{"compound": "reaction hfac* + O* → CF3C(O)CC(CF3)O* + OH* on Ru(0001)", "system": "hfac: hexafluoroacetylacetonate", "method": "r2SCAN+rVV10//rev-vdW-DF2", "remark": "not checked against measurements", "reaction energy (each species adsorbed separately) [eV]": 0.89}
{"compound": "amorphous Si3N4 with 4.3 NH2 and 4.3 NH per nm²", "system": "reaction N-H* + SiMe3(NMe2) → N-SiMe3* + HNMe2 (first ligand exchange), 1.16 nm² cell", "method": "ωB97M-V//r2SCAN+rVV10", "remark": "not checked against measurements; its edge-sharing tetrahedra may be unusually reactive; one patch of a glass that a learned potential made", "reaction energy (from the separated reactants to the separated products) [eV]": -0.44, "reaction energy (from the separated reactants to the adsorbed products, before desorption) [eV]": -0.99, "desorption energy of the gaseous product [eV]": 0.55}
{"compound": "bond scission of adsorbed COOH that gives CO2* and H* on molybdenum (110)", "method": "optB88-vdW//rev-vdW-DF2", "remark": "not checked against measurements", "reaction energy (each species adsorbed separately) [eV]": -0.86}
{"compound": "Si(111)-H surface", "system": "reaction H* + H* → H2(g) (recombinative desorption) at two neighbouring top atoms (Si-H and Si-H), 1.15 nm² cell", "method": "rev-vdW-DF2//r2SCAN+rVV10", "remark": "not checked against measurements", "reaction energy (to the separated products) [eV]": 2.28, "reaction energy (to the adsorbed products, before desorption) [eV]": 2.22, "desorption energy of the gaseous product [eV]": 0.06}
{"compound": "dissociation of adsorbed SiClCH3 into adsorbed CH3 and SiCl on the Si-terminated CoSi2(111) surface", "method": "rev-vdW-DF2", "remark": "not checked against measurements", "reaction energy (each species adsorbed separately) [eV]": 0.16}
{"compound": "N–O bond scission of NO* to N* + O* over W(110)", "method": "r2SCAN+rVV10//rev-vdW-DF2", "remark": "not checked against measurements", "reaction energy (each species adsorbed separately) [eV]": -3.69}
{"compound": "reaction Co(acac)3* → Co(CH3C(O)CHC(CH2)O)(acac)2* + H* on Al/Co-terminated CoAl(110)", "system": "acac: acetylacetonate", "method": "RPBE//rev-vdW-DF2", "remark": "this method puts whole depositions too far uphill; close to its periodic image, so may depend on the cell's size", "reaction energy (each species adsorbed separately) [eV]": 0.01}
{"compound": "the reaction NiCp(NO)* → Ni(NO)* + (Cp)* on Si-terminated NiSi2(111)", "method": "r2SCAN+rVV10//rev-vdW-DF2", "remark": "this method puts whole depositions too far uphill", "reaction energy (each species adsorbed separately) [eV]": 0.13}
{"compound": "bare platinum(111)", "system": "reaction HfCp2Cl2 → Hf(C5H5)2Cl* + Cl* (HfCp2Cl2 = dichlorobis(cyclopentadienyl)hafnium), 1.07 nm² cell", "method": "optB88-vdW//r2SCAN+rVV10", "remark": "not checked against measurements; its electronic state is in doubt", "reaction energy (from the separated reactants to the adsorbed products, with the surface annealed) [eV]": -1.08}
{"compound": "a-Al2O3 with a surface OH coverage of 7.2 per nm²", "system": "reaction [C6H6N]* + MoOCl4 → Cl* + [C6H6N]MoOCl3 at a full inhibitor layer of aniline (bound by aniline + OH* → C6H6N* + H2O; 4.5 per nm²), less one molecule per cell,, 1.11 nm² cell", "method": "HSE06-D3(BJ)//r2SCAN+rVV10", "remark": "not checked against measurements; its electronic state is in doubt; one patch of a glass that a learned potential made; the slab has a lower form", "reaction energy (from the separated reactants to the separated products) [eV]": -0.35}
{"compound": "the reaction HN(CH3)2* → N(CH3)2* + H* on Cu(111)", "method": "r2SCAN+rVV10//rev-vdW-DF2", "remark": "not checked against measurements", "reaction energy (each species adsorbed separately) [eV]": 0.56}
{"compound": "cleavage of CH2CHCH* into C2H2* and CH2* on IrSi(011) terminated by Si (axis convention b < a < c)", "method": "RPBE//rev-vdW-DF2", "remark": "not checked against measurements", "reaction energy (each species adsorbed separately) [eV]": 0.72}
{"compound": "surface reaction Rh(CH2CHCH2)2_ads → Rh(CH2CHCH2)_ads + CH2CHCH2_ads over Rh(211)", "method": "rev-vdW-DF2", "remark": "this method puts whole depositions too far uphill", "reaction energy (each species adsorbed separately) [eV]": -0.56}
{"compound": "AlN(0001), with NH2 on three in four of the top Al atoms and NH3 on the rest", "system": "reaction N-H* + HfCp(NMe2)3 → N-Hf(NMe2)3* + CpH (HfCp(NMe2)3 = (cyclopentadienyl)tris(dimethylamido)hafnium), 1.00 nm² cell", "method": "optB88-vdW//r2SCAN+rVV10", "remark": "not checked against measurements; other bonds change too; the polar slab has an unscreened field", "reaction energy (from the separated reactants to the separated products) [eV]": 0.40}
{"compound": "reaction Mo(C6H6)* → Mo(cyclo[CCHCHCHCHCH])* + H* on Si-terminated tetragonal MoSi2(112)", "method": "optB88-vdW//rev-vdW-DF2", "remark": "this method puts whole depositions too far uphill", "reaction energy (each species adsorbed separately) [eV]": -0.17}
{"compound": "reaction Co(iPr-amd)2* + O* → Co(CH3CH(CH2)NC(CH3)NCH(CH3)CH3)(iPr-amd)* + OH* on Co(0001)", "system": "iPr-amd: N,N'-diisopropylacetamidinate", "method": "r2SCAN+rVV10//rev-vdW-DF2", "remark": "this method puts whole depositions too far uphill; its magnetic state may differ from rev-vdW-DF2's", "reaction energy (each species adsorbed separately) [eV]": -0.48}
{"compound": "dissociation of adsorbed Al(N(CH3)2)2Cl into adsorbed Al(N(CH3)2)Cl and N(CH3)2 on Al-terminated RuAl(100)", "method": "r2SCAN+rVV10//rev-vdW-DF2", "remark": "this method puts whole depositions too far uphill", "reaction energy (each species adsorbed separately) [eV]": 1.07}
{"compound": "a-InGaZnO4 at a surface coverage of 6.9 OH/nm²", "system": "reaction O-H* + BCl3 → O-BCl2* + HCl (first ligand exchange), 1.16 nm² cell", "method": "r2SCAN+rVV10", "remark": "not checked against measurements; one patch of a glass that a learned potential made", "reaction energy (from the separated reactants to the separated products, at the best site found) [eV]": -1.28}
{"compound": "α-cristobalite SiO2(101) with 4.9 Si-H per nm²", "system": "reaction Si-H* + BuSH → Si-SBu* + H2 (BuSH = butanethiol), 1.63 nm² cell", "method": "optB88-vdW//r2SCAN+rVV10", "remark": "not checked against measurements", "reaction energy (from the separated reactants to the adsorbed products) [eV]": -0.91, "reaction energy (from the separated reactants to the separated products) [eV]": -0.86, "desorption energy of the gaseous product [eV]": 0.05}
{"compound": "a-HfO2 with a surface OH coverage of 6.7 per nm²", "system": "reaction O-H* + RuCpEt(CO)2 → O-RuEt(CO)2* + CpH (RuCpEt(CO)2 = dicarbonyl(cyclopentadienyl)(ethyl)ruthenium), 1.19 nm² cell", "method": "optB88-vdW//r2SCAN+rVV10", "remark": "not checked against measurements; one patch of a glass that a learned potential made", "reaction energy (from the separated reactants to the adsorbed products) [eV]": -0.48, "reaction energy (from the separated reactants to the separated products) [eV]": 0.22, "reaction energy (from the separated reactants to the separated products, with the surface annealed) [eV]": -0.03, "desorption energy of the gaseous product [eV]": 0.69}
{"compound": "surface reaction AlH(acac)(ads) → AlH(ads) + acac(ads) on Al/Ni-terminated NiAl(110)", "system": "acac: acetylacetonate", "method": "r2SCAN+rVV10//rev-vdW-DF2", "remark": "this method puts whole depositions too far uphill", "reaction energy (each species adsorbed separately) [eV]": 1.31}
{"compound": "dissociation of adsorbed AlCl3F into adsorbed AlCl3 and F on the Al/Ir-terminated IrAl(110) surface", "method": "r2SCAN+rVV10//rev-vdW-DF2", "remark": "this method puts whole depositions too far uphill", "reaction energy (each species adsorbed separately) [eV]": 0.51}
{"compound": "bare TiN(100)", "system": "reaction WF6 → WF5* + F* at a full inhibitor layer of acetic acid (bound by AcOH → C2H3O2* + ½ H2; 5.6 per nm²), 1.78 nm² cell", "method": "rev-vdW-DF2//r2SCAN+rVV10", "remark": "not checked against measurements; other bonds change too; the inhibitors move aside, over an unknown barrier", "reaction energy (from the separated reactants to the adsorbed products) [eV]": -0.44}
{"compound": "organosilicate glass (SiCOH) with CH3/Si = 2/3 (Si27C18O45H54 model)", "system": "reaction Si-CH3 + CH3OH → Si-OCH3 + CH4 of one molecule with one Si-CH3 bond, at one 1.83 Å bond picked as typical, with the attacked Si bonded to 3 O and 1 C, and the leaving C to 3 H and 1 Si at angles of 109°, 111° and 112° to the bond", "method": "r2SCAN+rVV10", "remark": "this method missed its lab check on reaction energies; the glass is a bond-switching model", "reaction energy (from the free gas and the empty glass, with the by-product removed to the gas, negative if favourable) [eV]": -1.29}